{"formula": "scheelite GeHfO4", "case": "Mn(Ge) center, substituted fraction x = 1/4", "xc": "PBEsol", "net spin moment of the cell [μB]": 3, "largest spin moment on one atom [μB]": 2.402}
{"formula": "Cu4MnS7Si2", "sg": "P1, #1", "case": "V(S) (q = 0) center (site 4 of 4), 28 atoms per supercell", "xc": "r2SCAN", "net spin moment of the cell [μB]": 10, "largest spin moment on one atom [μB]": 4.389}
{"formula": "CdIn2O4", "sg": "I4_1/amd, #141", "case": "Si(O) center, substituted fraction x = 1/16", "xc": "WC", "remark": "doubtful: the moment doesn't fit the electron count, so bands are partly filled on this k-mesh", "net spin moment of the cell [μB]": 0.556, "largest spin moment on one atom [μB]": 0.109}
{"formula": "Cd7Se6Te", "sg": "I-4m2, #119", "case": "P(Se) center (site 2 of 3), substituted fraction x = 1/12", "xc": "r²SCAN+D3(BJ)", "remark": "doubtful", "net spin moment of the cell [μB]": 0.408, "largest spin moment on one atom [μB]": 0.162}